Calculated properties

Calculations on an In atom (bonded to 5 O at 2.09 to 2.17 Å) in low-density a-InGaZnO<sub>4</sub> model with ρ = 5.53 g·cm⁻³ (quenched, defect-free, sample ID 3) with HSE06 on r2SCAN geometries (remark: such values missed their lab check, which had only other elements; a learned potential made the glass) yield a ¹¹⁵In quadrupole coupling C_Q (eQV_zz/h) of -176 MHz.
Calculations on an In atom (bonded to 5 O and 1 H; to 6 O without the defect; 2.01 Å from the defect) at interstitial H (charge -1; as H on metal; nearest metals In at 1.8 Å, In at 2.0 Å, In at 2.9 Å, In at 3.0 Å and Ga at 3.0 Å) in non-crystalline In–Ga–Zn oxide with [In]:[Ga]:[Zn] = 4:1:1 with HSE06 on r2SCAN geometries (remark: such values missed their lab check, which had only other elements; a learned potential made the glass; usually not the lowest form at this charge; the sign means little, as η is near 1) yield a ¹¹⁵In quadrupole coupling C_Q (eQV_zz/h) of -169 MHz.
With HSE06 on r2SCAN geometries, we obtain for an In atom (bonded to 5 O; to 6 O without the defect; 2.58 Å from the defect) at an O vacancy holding one H (charge +1; as H on metal; the missing O was bonded to 1 In, 1 Ga and 1 Zn; nearest metals Zn at 1.7 Å, Ga at 2.0 Å, In at 2.6 Å, Ga at 3.1 Å and Ga at 3.2 Å) in non-crystalline In–Ga–Zn oxide with [In]:[Ga]:[Zn] = 1:3:2 (remark: such values missed their lab check, which had only other elements; a learned potential made the glass) a ¹¹⁵In quadrupole coupling C_Q (eQV_zz/h) of -157 MHz.
With HSE06 on r2SCAN geometries, we obtain for an In atom (bonded to 5 O; 2.67 Å from the defect) at interstitial H (charge -1; as a hydroxyl; nearest metals In at 2.7 Å, In at 2.7 Å, In at 2.8 Å, In at 3.0 Å and In at 3.1 Å) in non-crystalline In<sub>2</sub>O<sub>3</sub> (remark: such values missed their lab check, which had only other elements; a learned potential made the glass; it may ionize in a larger cell; metals trap two of the electrons, and in HSE06 such forms are almost never as stable as charge +1) a ¹¹⁵In quadrupole coupling C_Q (eQV_zz/h) of 243 MHz.
Calculations on an In atom (neighbours O at 2.14, 2.18, 2.24, 2.27 and 2.36 Å; H at 1.80 Å; nearest metal Ga at 3.04 Å; 1.8 Å from the defect) at an O vacancy holding one H (charge -1; as H on metal; the missing O was bonded to 3 In; nearest metals In at 1.8 Å, In at 1.9 Å, In at 2.1 Å, Ga at 3.5 Å and In at 3.7 Å) in non-crystalline In–Ga–Zn oxide with [In]:[Ga]:[Zn] = 3:1:1 with HSE06 on r2SCAN geometries (remark: such values missed their lab check, which had only other elements; a learned potential made the glass; it may ionize in a larger cell; metals trap two of the electrons, and in HSE06 such forms are almost never as stable as charge +1) yield a ¹¹⁵In quadrupole coupling C_Q (eQV_zz/h) of -298 MHz and a η<sub>Q</sub> of 0.87.
Calculations on an In atom (bonded to 5 O and 1 H; to 6 O without the defect; 2.13 Å from the defect) at an O vacancy holding two H (charge 0; as two H on metals; the missing O was bonded to 4 In; nearest metals In at 2.1 Å, In at 2.2 Å, In at 2.6 Å, In at 2.6 Å and In at 3.5 Å) in amorphous InGaO_x (In/Ga = 2/1) with r2SCAN (remark: such values missed their lab check, which had only other elements; a learned potential made the glass) yield a ¹¹⁵In quadrupole coupling C_Q (eQV_zz/h) of -131 MHz and a η<sub>Q</sub> of 0.74.
With LAK on r2SCAN geometries, we obtain for an In atom (with a share of the trapped electrons; neighbours O at 2.09, 2.13, 2.18 and 2.41 Å; nearest metal In at 2.86 Å; 1.47 Å from the defect) at an O vacancy (charge 0; the missing O was bonded to 3 In and 1 Ga; nearest metals In at 1.5 Å, In at 1.9 Å, Ga at 2.4 Å, In at 2.8 Å and Zn at 3.2 Å) in non-crystalline In–Ga–Zn oxide with [In]:[Ga]:[Zn] = 2:1:1 (remark: such values missed their lab check, which had only other elements; a learned potential made the glass; includes a lasting rearrangement of the glass) a ¹¹⁵In quadrupole coupling C_Q (eQV_zz/h) of 255 MHz and a η<sub>Q</sub> of 0.08.
With HSE06 on r2SCAN geometries, we obtain for an In atom (bonded to 5 O; to 6 O without the defect; 2.30 Å from the defect) at an O vacancy (charge 0; the missing O was bonded to 1 In and 2 Ga; nearest metals Ga at 1.4 Å, Ga at 1.7 Å, In at 2.3 Å, Ga at 3.5 Å and Zn at 3.6 Å) in non-crystalline In–Ga–Zn oxide with [In]:[Ga]:[Zn] = 2:3:1 (remark: such values missed their lab check, which had only other elements; a learned potential made the glass) a ¹¹⁵In quadrupole coupling C_Q (eQV_zz/h) of -213 MHz.
With HSE06 on r2SCAN geometries, we obtain for an In atom (bonded to 5 O; to 6 O without the defect; 2.38 Å from the defect) at an O vacancy (charge 0; the missing O was bonded to 4 In; nearest metals In at 2.2 Å, In at 2.2 Å, In at 2.4 Å, In at 2.4 Å and In at 3.1 Å) in amorphous In-Ga-Zn oxide (In:Ga:Zn = 4:2:3) (remark: such values missed their lab check, which had only other elements; a learned potential made the glass) a ¹¹⁵In quadrupole coupling C_Q (eQV_zz/h) of 191 MHz.
With HSE06 on r2SCAN geometries, we obtain for an In atom (bonded to 6 O; 2.88 Å from the defect) at interstitial H (charge -1; as a hydroxyl; nearest metals Zn at 2.3 Å, Zn at 2.5 Å, In at 2.6 Å, In at 2.6 Å and In at 2.9 Å) in non-crystalline In–Ga–Zn oxide with [In]:[Ga]:[Zn] = 3:1:2 (remark: such values missed their lab check, which had only other elements; a learned potential made the glass; it may ionize in a larger cell; metals trap two of the electrons, and in HSE06 such forms are almost never as stable as charge +1; the sign means little, as η is near 1) a ¹¹⁵In quadrupole coupling C_Q (eQV_zz/h) of -301 MHz.
Calculations on an In atom (bonded to 6 O; 3.98 Å from the defect) at an O vacancy holding two H (charge 0; as two H on metals; the missing O was bonded to 1 In and 2 Ga; nearest metals Ga at 1.9 Å, Ga at 2.0 Å, In at 2.2 Å, In at 3.5 Å and Ga at 3.7 Å) in amorphous In-Ga oxide (In:Ga = 1:1) with LAK on r2SCAN geometries (remark: such values missed their lab check, which had only other elements; a learned potential made the glass) yield a ¹¹⁵In quadrupole coupling C_Q (eQV_zz/h) of -219 MHz.
Calculations on an In atom (bonded to 6 O at 2.12 to 2.34 Å) in non-crystalline In–Ga–Zn oxide with [In]:[Ga]:[Zn] = 5:1:3 (quenched, defect-free, sample ID 1) with HSE06 on r2SCAN geometries (remark: such values missed their lab check, which had only other elements; a learned potential made the glass) yield a ¹¹⁵In quadrupole coupling C_Q (eQV_zz/h) of -113 MHz.
With r2SCAN, we obtain for an In atom (bonded to 6 O at 2.06 to 2.28 Å) in non-crystalline In–Ga–Zn oxide with [In]:[Ga]:[Zn] = 5:1:6 (quenched, defect-free, sample ID 1) (remark: such values missed their lab check, which had only other elements; a learned potential made the glass) a ¹¹⁵In quadrupole coupling C_Q (eQV_zz/h) of 176 MHz and a η<sub>Q</sub> of 0.88.
With HSE06 on r2SCAN geometries, we obtain for an In atom (bonded to 6 O at 2.08 to 2.51 Å) in amorphous In-Ga oxide (In:Ga = 3:1) (defect-free, quenched sample 4) (remark: such values missed their lab check, which had only other elements; a learned potential made the glass) a ¹¹⁵In quadrupole coupling C_Q (eQV_zz/h) of -155 MHz.
With HSE06 on r2SCAN geometries, we obtain for an In atom (bonded to 5 O at 2.09 to 2.27 Å) (the higher in coupling of 2 such) in non-crystalline In–Ga–Zn oxide with [In]:[Ga]:[Zn] = 2:2:1 (quenched, defect-free, sample ID 7) (remark: such values missed their lab check, which had only other elements; a learned potential made the glass) a ¹¹⁵In quadrupole coupling C_Q (eQV_zz/h) of 345 MHz.